Simulation summary

the reaction SiF4* → SiF3* + F* on Si-terminated IrSi(011) (axes b < a < c) precovered with 5.1 Cl per nm², 1.57 nm² cell
functional: rev-vdW-DF2
remark: the layer rearranges into a higher form than its reference, and a lower one may exist
breaking F-Si bond distance at the TS: 1.75 Å
magnitude of the imaginary frequency at the transition state in the rigid-slab approximation: 132 cm^-1
net QTAIM charge on the adsorbate in the transition state: -0.30 e
zero-point vibrational energy correction to the forward reaction barrier: -0.02 eV